Calculations on AlB2N2P [I-4m2] (-3.6% uniaxial strain along [100]) with DFT (LDA) yield a m_h* (harmonic average over directions) of 0.313 m_0, a strain energy E_s of 17.61 meV atom⁻¹ and a uniaxial tensile stress (negative in compression) of -17.42 GPa.
Calculations on moissanite-6H (silicon carbide) (+1.5% strain applied along the [0001] axis) with GFN1-xTB (tight binding) yield a m_h* (harmonic average over directions) of 1.002 m_0, a strain energy E_s of 3.283 meV atom⁻¹ and a uniaxial tensile stress (negative in compression) of 6.183 GPa. In experiments on unstrained SiC (6H, P63mc), the hole mass is 1 m_e.